DFT results

- a 2-atom Mg cluster on bare WC(0001), ending in W, lowest heaped or upright form: r2SCAN+rVV10 (remark: the heaped form may be barely stable, or a saddle) shortest Mg-Mg distance within the cluster 3.02 Å, shortest distance to a surface W atom 2.91 Å, net Bader charge on the cluster 1.10 e, net Hirshfeld spin moment on the cluster 0.4 μB, adhesion energy against the free cluster frozen in this shape (positive if bound) 2.56 eV